Calculated properties

When an atomically thin sheet of Bi2OSe2 is calculated with r2SCAN, the calculated smallest direct gap is 1.190 eV.
When Hf3ZrTi2N6 (Pm, #6) is calculated with PET-OMAD-S (machine-learned potential), the shear modulus (Hill average) is 146.1 GPa, the Young's modulus (Hill average) is 365.7 GPa, the Poisson's ratio (Hill average) is 0.251, the longitudinal speed of sound in a polycrystal is 6.521 km/s, the transverse speed of sound in a polycrystal is 3.759 km/s and the elastic Debye temperature is 562.3 K.